## GeSeS [Pm], gap: HSE06, wavelength: 589, thickness: 500
r2SCAN+D4 with independent particles and HSE06's gap, at 589 nm results
RI at 589 nm: 2.70
birefringence at 589 nm: 0.042

## rubidium zirconate (Rb₂ZrO₃) [Cmc2₁], gap: G0W0, wavelength: 589, thickness: 500
an independent-particle absorption spectrum (r2SCAN, shifted to G0W0's gap) results
RI at 589 nm: 1.74
birefringence at 589 nm: 0.055